Relaxed structures from a DFT study of the aqueous cleavage of the Ge-O bond of Ge(OH)F2-OSiH3 (a cluster model of SiGe's oxide) by HF; 3 further explicit waters

They can include metastable forms and fragments. Learned potentials proposed many of the starting structures.

The reactants' complex (3 F, 1 Ge, 11 H, 5 O and 1 Si atoms, singlet), relaxed in B3LYP-D4 in a continuum of water:
21
pbc="F F F"
O -0.183 1.722 -0.982
Ge 1.185 0.685 -1.218
F 2.59 1.58 -0.714
F 1.496 0.335 -2.902
O 1.154 -0.839 -0.365
Si 1.497 -2.441 -0.724
F -2.459 -0.832 1.376
O -2.466 0.491 -1
O -0.244 -0.273 2.089
O -0.233 2.401 1.787
H -1.074 1.225 -1.013
H 0.633 -2.889 -1.837
H 2.923 -2.568 -1.097
H 1.201 -3.191 0.514
H -1.496 -0.599 1.704
H -2.525 -0.04 -0.174
H -2.525 -0.152 -1.724
H 0.341 -0.564 1.36
H -0.193 0.724 2.065
H 0.584 2.854 2.047
H -0.207 2.371 0.808

The products' complex (3 F, 1 Ge, 11 H, 5 O and 1 Si atoms, singlet), relaxed in B3LYP-D4 in a continuum of water:
21
pbc="F F F"
O -1.825 0.331 -1.61
Ge -0.527 -0.823 -2.1
F -0.967 -2.268 -3.032
F -0.235 0.074 -3.671
O 1.27 0.998 0.605
Si 2.3 0.666 1.874
F -0.841 -1.786 -0.566
O -1.796 -0.973 1.838
O 1.174 -0.585 -1.565
O -1.301 1.278 0.758
H 1.303 0.408 -0.199
H 1.996 1.671 2.915
H 3.71 0.782 1.431
H 2.061 -0.702 2.396
H -1.542 0.441 1.315
H -1.204 -1.204 2.572
H -1.442 -1.447 1.054
H -0.282 1.271 0.737
H 1.688 -0.154 -2.268
H -1.574 1.018 -0.186
H -1.964 1.004 -2.298

An intermediate (3 F, 1 Ge, 11 H, 5 O and 1 Si atoms, singlet), relaxed in B3LYP-D4 in a continuum of water:
21
pbc="F F F"
O 0.887 0.51 1.673
Ge -0.617 -0.432 1.362
F -1.381 1.08 0.659
F -1.928 -0.469 2.557
O -0.852 -1.299 -0.188
Si -0.953 -2.939 -0.468
F 0.094 -1.924 2.157
O 1.669 1.771 -0.474
O -0.355 3.337 -0.469
O 0.743 0.045 -2.108
H 1.551 -0.043 2.118
H -1.901 -3.573 0.477
H 0.377 -3.583 -0.36
H -1.453 -3.077 -1.856
H -0.894 2.663 -0.001
H 1.49 1.3 0.406
H 1.375 1.082 -1.187
H -0.316 4.101 0.128
H 0.953 2.507 -0.507
H 1.386 -0.619 -2.405
H 0.126 -0.439 -1.513

An intermediate (3 F, 1 Ge, 11 H, 5 O and 1 Si atoms, singlet), relaxed in B3LYP-D4 in a continuum of water:
21
pbc="F F F"
O -0.145 2.218 1.301
Ge 1.082 0.904 1.01
F 1.991 -0.599 0.592
F 1.996 1.106 2.558
O 0.055 0.533 -0.694
Si -1.26 1.442 -1.263
F 2.237 1.935 0.069
O -0.183 -0.33 1.932
O -0.879 -2.422 0.614
O 0.446 -1.81 -1.763
H 0.27 3.091 1.225
H -2.403 1.336 -0.336
H -0.837 2.839 -1.471
H -1.596 0.804 -2.556
H 0.256 -0.349 -1.149
H -0.994 0.117 2.229
H -0.465 -1.172 1.416
H -0.41 -2.367 -0.249
H -0.564 -3.24 1.03
H 0.029 -1.969 -2.626
H 1.376 -2.07 -1.867

An intermediate (3 F, 1 Ge, 11 H, 5 O and 1 Si atoms, singlet), relaxed in B3LYP-D4 in a continuum of water:
21
pbc="F F F"
O -0.386 -0.803 1.568
Ge 1.271 -0.813 0.761
F 2.819 -0.732 -0.204
F 2.169 -1.417 2.214
O 0.327 -0.277 -1.058
Si -0.456 -1.339 -2.131
F 0.98 -2.49 0.086
O -0.377 2.611 0.651
O 1.436 1.009 1.135
O -2.234 0.936 0.788
H -1.61 0.194 1.043
H 0.556 -2.212 -2.753
H -1.09 -0.461 -3.14
H -1.476 -2.111 -1.397
H 2.292 1.339 0.817
H -0.265 2.985 -0.241
H -1.225 1.989 0.638
H 0.175 0.678 -1.162
H -0.735 -1.706 1.609
H 0.447 1.938 0.842
H -2.616 0.683 -0.067
